| crystal | space group | system | theory | remark | result |
|---|---|---|---|---|---|
| SnGa2MgN4 | No. 82 | (001) surface | r²SCAN | may be polar | surface energy 2.4 J/m² |
| AlTi8C4 | No. 87 | - | r²SCAN | - | shear modulus 73 GPa; Young's modulus 190 GPa |
| Zr2TlC | P63/mmc | (10-12) surface | r²SCAN | - | surface energy 1.9 J/m² |
| V2Li3Sb4 | No. 194 | (10-12) surface | r²SCAN | - | surface energy 0.8 J/m² |
| Sn2Ga3Ir6B2 | No. 189 | - | the RPA on formation and cohesion (on r²SCAN's orbitals) | from white Sn | formation energy by the RPA -0.40 eV per atom |
| TiPrGe | No. 129 | - | LDA | 4f moments left out | magnetic moment 0.0 μB per atom |
| V8O | No. 136 | - | HSE06 | - | calculated band gap 0.0 eV |
| ordered Zr0.25Ti0.75N | No. 65 | - | r²SCAN | - | shear modulus 183 GPa; Young's modulus 451 GPa |
| ZnTi2N MAX phase | - | - | r²SCAN | - | shear modulus 103 GPa; Young's modulus 252 GPa |
| TiTaTe4 | P-3m1 | double counting: fixed, bands: r2scan, kelvin: 600 | r²SCAN+DMFT at 600 K with a fixed double counting | - | magnetic ions' share of the states at the poorer edge of the gap by DMFT, taken as 0 if there is no gap or a wide band sets it 0.00 % |
| AuCa2Si2 | No. 12 | - | r²SCAN | - | volume 22 Å³ per atom |
| PtY2La | No. 62 | NSP calculation | r²SCAN | - | bulk modulus 50 GPa |
| OsMn | No. 51 | - | r²SCAN | - | bulk modulus 208 GPa |
| AuScSi | No. 187 | - | r²SCAN | - | formation energy -0.8 eV per atom |
| Ti6Ge5 | Ibam | - | r²SCAN | - | density 6.19 g/cm³; energy above competing phases 15 meV/atom; cohesive energy 5.02 eV/atom; states at Fermi level 0.85 per eV per atom |
| AlSi6P | No. 160 | - | r²SCAN | - | shear modulus 61 GPa; Young's modulus 149 GPa |